DFT results

Calculations on Cd4HgS5 (cadmium mercury sulfide) (I-4) with PET-OMAD-S (machine-learned potential) yield a bulk elastic modulus of 60 GPa.
Calculations on Br2CdCl2Cs2 (I4/mmm) with WC (remark: without LO-TO splitting) yield a highest-frequency Γ mode without LO–TO splitting of 219 cm⁻¹.
Calculations on Mn3Ge (P63/mmc) with vdW-DF2 yield a net spin moment of 1.19 μB per atom. Experiment gives Mn3Ge (D0_22, I4/mmm) a saturation moment per atom of 0.23 μB (298 K, composition Mn3.4Ge).
With LDA, we obtain for GeSi (P-6m2) a theoretical min. direct gap of 0.623 eV.
With HISS, we obtain for the Ca-La compound Ca3La2 (R-3m) a volume of 42.8 Å³/atom.
With PET-OMat-S (machine-learned potential), we obtain for Cd5MgS4Te2 (P3m1) a C44 of 15.45 GPa, a Voigt-Reuss-Hill Poisson ratio ν_VRH of 0.341, a v_L (polycrystal) of 3.775 km s⁻¹, a polycrystalline shear wave velocity of 1.854 km s⁻¹ and a Θ_D (elastic) of 202.3 K.
With r2SCAN+rVV10, we obtain for TiRuFeGe (F-43m) a volume of 12.8 Å³/atom.
With HSE06, we obtain for Ba6InGaO10 (barium indium gallium oxide) (I-42m) ((001) plane strained biaxially by +3%) a near-Fermi-level density of states (DOS, window half-width ≈ 0.4 eV) of 0.827 states/eV per atom, an E_strain of 9.640 meV atom⁻¹ and a half-trace of the in-plane stress tensor (compression negative) of 2.704 GPa.
With EAM (force field), we obtain for the Ni-Al compound Ni5Al3 (Cmmm) ((100)-plane biaxial strain: +2%, cell clamped out of plane) a lowest optical-branch frequency at the BZ center (negative for an imaginary mode) of 90.40 cm⁻¹.
With r²SCAN, we obtain for SnHfO3 (tin hafnium oxide) (R3m) ((0001) plane strained biaxially by -4.5%) (remark: without LO-TO splitting) a highest-frequency Γ mode without LO–TO splitting of 683 cm⁻¹.
Calculations on the Ta-V compound Ta5V (Cmmm) ((010) plane strained biaxially by +1.5%) with HISS yield a volume of 17.6 Å³/atom.
Calculations on TaW2MoP4 (tantalum tungsten molybdenum phosphide) (P3m1) with PBEsol yield a bulk resistivity at room temperature of 16.9 μΩ·cm.
With vdW-DF-C09, we obtain for Cd4S3Se (I4/mmm) (remark: without LO-TO splitting) a highest-frequency Γ mode without LO–TO splitting of 255 cm⁻¹.
With BLYP, we obtain for CABB (Fm-3m) (under an applied pressure of 2 GPa) a volume of 37.2 Å³/atom.
Calculations on Ti2ZnAl3 (R-3m) with HISS (remark: doubtful: a missing or small moment may come from starting with too little spin, or none; without LO-TO splitting) yield a highest-frequency Γ mode without LO–TO splitting of 553 cm⁻¹.
With r²SCAN, we obtain for C3SiTiV (P3m1) (under an applied pressure of 6 GPa) a lowest optical-branch frequency at the BZ center (negative for an imaginary mode) of 102.3 cm⁻¹.
With SevenNet-l3i5 (machine-learned potential), we obtain for Sr2SiGeN4 (I-4) a volume of 14.1 Å³/atom.
With LDA, we obtain for the Ta-V-Mo-Ir compound TaVMoIr (F-43m) a formation energy from the elements of -0.32 eV per atom.
With LAK, we obtain for Mg4CuAl (I422) a near-Fermi-level density of states (DOS, window half-width ≈ 0.4 eV) of 0.342 states/eV per atom.
Calculations on MoSnO2 (molybdenum tin oxide) (C2/m) with LDA+U yield a near-Fermi-level density of states (DOS, window half-width ≈ 0.4 eV) of 0.233 states/eV per atom and a largest on-site spin moment of 2.476 μ_B.
Calculations on NaTl2AlF6 (Fm-3m) with WC yield a lowest optical-branch frequency at the BZ center (negative for an imaginary mode) of 49.43 cm⁻¹.
With LDA, we obtain for the V-Mo-Al-Zn compound V6Mo3Al2Zn (Immm) (remark: doubtful: it includes the strain energy of another functional's geometry) an excess enthalpy over a mechanical mixture of Fm-3m V2MoAl and Fm-3m V2MoZn of -1.173 meV atom⁻¹.
With PET-MAD-S 1.6 (machine-learned potential), we obtain for CHfNTi (Pmn21) (remark: without LO-TO splitting) a highest-frequency Γ mode without LO–TO splitting of 682 cm⁻¹.
Calculations on AsCuSe (P-3m1) with LDA yield a lowest optical-branch frequency at the BZ center (negative for an imaginary mode) of 48.88 cm⁻¹.